DFT results

r2SCAN meta-GGA run on CaHf(AsO4)2 [I-4m2], at 600 K finished: a-axis phonon thermal conductivity κph = 3.4 W/(m K), lattice thermal conductivity along the b axis = 3.4 W/(m K), phonon thermal conductivity parallel to c = 4.5 W/(m K)